crystal; space group; system; functional; remark; result
Sc3SiS2; Immm; (001) surface; RPBE; -; adsorption energy of intact NH3 (RPBE) -0.61 eV
CdB2O4; I-4, #82; -; HSE06; -; net magnetic moment μ 0.00 μ_B/atom
CaCu4P2; P4_2/mnm, #136; -; r2SCAN; -; "density 5.96 g/cm³; ΔE vs. competing phases -24 meV per atom; cohesive energy per atom 4.00 eV/atom; Fermi-level density of states 0.17 per eV per atom"
PdAuAl; P-62m, #189; -; r²SCAN+rVV10; -; bulk elastic modulus 162 GPa
Ca2BeN2; Ibam, #72; -; r2SCAN; -; "density 3.19 g/cm³; ΔE vs. competing phases 138 meV per atom; cohesive energy per atom 4.51 eV/atom"
Ta3Ru8Sn5; R-3m, #166; -; r2SCAN; -; formation energy from the elements -0.26 eV/atom
ordered Rb1.5Li0.5ZnMo2O8; I-42d, #122; -; r2SCAN; -; net magnetic moment μ 0.00 μ_B/atom
Cu9O4; R-3m, #166; -; r2SCAN; the magnetic order is undecided; net magnetic moment μ 0.08 μ_B/atom
Ca8PtGe15O40; Cm, #8; -; r²SCANh; -; "theoretical SOC-corrected band gap 2.68 eV; density 5.40 g/cm³; ΔE vs. competing phases 23 meV per atom"
PbTeSe3; R3c, #161; -; G0W0 with spin-orbit coupling; -; theoretical electronic band gap 1.06 eV
BeAl2SnP4; I-4, #82; hydrogen interstitial defect; r²SCAN+rVV10; may include the filling of a band; binding energy (BE) of one additional H atom -1.75 eV
ordered In0.75Ga0.25N; I-42m, #121; -; r2SCAN; -; "density 6.76 g/cm³; ΔE vs. competing phases 33 meV per atom; cohesive energy per atom 3.85 eV/atom"